GGA-PBEsol run on ordered W₀.₅Mo₀.₅GeSi (C2/m, #12), (1 1 0)-oriented surface, film thickness 12.0 Å finished: mean distance to the nearest neighbour = 2.579 Å, distance between the film's outermost nuclei = 11.04 Å, shortest distance between two atoms = 2.522 Å
LDA run on SbNbTe₄ (Pmn2₁, #31) (remark: doubtful: it includes the strain energy of another functional's geometry) finished: formation energy = -0.12 eV per atom